Q: What does r²SCAN give for an As-on-Hf substitution in monoclinic hafnia (overall spin moment 1 μB when the defect charge is 0, 0 μB when it is -1) (remark: one charge is never the lowest (negative U); such values missed their lab check)?
A: The 0 K emission peak width (FWHM) for capture of a CBM electron by the 0 charge state is 0.57 eV.